Computed values

## AlRu4TaTi2 (R3m), scandium incorporated on the tantalum sublattice, substituted fraction x = 1/4
PET-OMat-S (machine-learned potential) results
substitution energy: -0.06 eV

## Al4CuPd2 (P4/mmm), germanium incorporated on the aluminum sublattice, substituted fraction x = 1/16
r2SCAN results
substitution energy: 1.06 eV

## ZrIr2Pd (P4/mmm), Sc substituting for Zr, 1 in 8
HSE06 results
substitution energy: 0.35 eV

## Zn4SSe2Te (Amm2), Hg substituting for Zn (next to 2 Se and 2 Te), 1 in 16
r²SCAN+D3(BJ)-ATM+SOC results
remark: doubtful: it includes the strain energy of another functional's geometry
substitution energy: 1.33 eV

## β-O4SiSr2 (P21/c), hafnium incorporated on the strontium sublattice (8-fold site), substituted fraction x = 1/8
r2SCAN results
substitution energy: 4.64 eV

## B2NP (Pmc21), sulfur incorporated on the phosphorus sublattice, substituted fraction x = 1/16
rev-vdW-DF2 results
remark: doubtful: it includes the strain energy of another functional's geometry
substitution energy: 1.42 eV

## BrLi (P42/mnm), tellurium incorporated on the bromine sublattice, substituted fraction x = 1/16
LDA results
remark: doubtful: it includes the strain energy of another functional's geometry
substitution energy: 3.67 eV

## TiIr2Al8 (Immm), Ag substituting for Ir, 1 in 6
SevenNet-l3i5 (machine-learned potential) results
substitution energy: 2.95 eV

## Cu4Sc3Sn2 (P31m), zinc incorporated on the copper sublattice (9-fold site), substituted fraction x = 1/12
MACE-MPA-0 (machine-learned potential) results
substitution energy: -0.25 eV

## GaTi2 (Cmcm), zirconium incorporated on the titanium sublattice (next to 4 Ga and 8 Ti), substituted fraction x = 1/24
PBEsol results
substitution energy: 0.47 eV

## cubic BaNbO3, gadolinium incorporated on the barium sublattice, substituted fraction x = 1/8
PET-OMat-S (machine-learned potential) results
substitution energy: 1.06 eV

## B4Fe3Mn (Pmm2), ruthenium incorporated on the iron sublattice (site 3 of 3), substituted fraction x = 1/12
r2SCAN results
remark: doubtful
substitution energy: 0.19 eV

## ordered SrZn2In0.5Al1.5 (C222), gallium incorporated on the zinc sublattice (site 2 of 3), substituted fraction x = 1/12
r²SCAN+D4 results
substitution energy: -0.40 eV

## bcc V, substitutional lead, substituted fraction x = 1/54
LDA+SOC results
remark: doubtful
substitution energy: 0.73 eV

## YCu6Ga6 (C2/m), Zn substituting for Ga (site 3 of 3), 1 in 12
HSE06 results
substitution energy: 0.20 eV

## Ge5Sn (P63mc), bismuth incorporated on the germanium sublattice (site 4 of 5), substituted fraction x = 1/40
r²SCAN+rVV10 results
remark: doubtful
substitution energy: 0.91 eV